Calculated properties

vdW-DF-cx gives the (001) facet of Pt4Ag [C2/m, No. 12] (12.0 Å slab) an electron work function of 5.82 eV.

vdW-DF3-opt1 predicts that a (100) slab of CaMgPt2Al (~10 Å thick) has an electron work function of 3.90 eV.

DFT-PBEsol gives the (0001) surface of Mn3Sn [P63/mmc] (4.2 Å film) an electron work function of 4.60 eV.

rMS-RPBEl gives the (10-10) facet of BaMgAu [P-62m, No. 189] (14.0 Å slab) an electron work function of 1.99 eV.

HSE12s predicts that the (010) facet of V5Si [Cmmm, No. 65] (12.2 Å slab) has an electron work function of 4.91 eV.

DFT-r2SCAN gives the (100) facet of Rh2InP [Pmmn, No. 59] (3.5 Å slab) an electron work function of 4.55 eV.

DFT-r2SCAN gives the (100) facet of Mo2CoB2 [Immm, No. 71] (9.4 Å slab) an electron work function of 4.46 eV.

r²SCAN+SOC gives the (100) facet of Zr3Ta2C5 [C2/m, No. 12] (9.3 Å slab) an electron work function of 4.63 eV.

DFT-r2SCAN gives a (10-10) slab of Ti2Sn (thickness ~8 Å, Pb replacing the outermost Sn atoms) an electron work function of 4.22 eV.

DFT-r2SCAN gives the (100) facet of TiNb3C2N2 [I4/mmm, No. 139] (8.8 Å slab) an electron work function of 3.31 eV.

DFT-r2SCAN predicts that the (010) facet of Sc3GeTe2 [C2/c, No. 15] (6.0 Å slab) has an electron work function of 3.62 eV.

DFT-r2SCAN gives the (010) facet of Ba2In2Bi2P [C2/m, No. 12] (6.5 Å slab) an electron work function of 3.70 eV.

DFT-HSE06 gives the (010) facet of Y3BiTe2 [C2/m, No. 12] (13.0 Å slab) an electron work function of 2.88 eV.

DFT-PBEsol gives a (001) slab of TiPt4 (slab thickness of about 14 Å, indexed in the ordered cell, Pt atoms nearest the surface replaced with Ni) an electron work function of 4.42 eV.

DFT-r2SCAN predicts that the (001) facet of FeCo4Ni7 [P-1, No. 2] (6.0 Å slab) has an electron work function of 4.99 eV.

DFT-PBEsol gives the (11-20) facet of Ca2BiSb [R3m, No. 160] (9.8 Å slab) an electron work function of 3.64 eV.